First-principles data

compound; space group; functional; compression modulus [GPa]
ZnIn2SiO6; R3; DFT-PBEsol; 138
La3Al2; #71; DFT-PBEsol; 50
MgZr2Al; #123; BEEF-vdW; 79
HgZn5S3Se3; #156; Stillinger-Weber (force field); 76
ordered HgBr1.5I0.5; #8; BEEF-vdW; 4
MgY3N; #47; DFT-PBEsol; 62
YNiInSi2; I-4m2; hybrid DFT (HSE06); 107
Sr2AgAl; #38; DFT-PBEsol; 29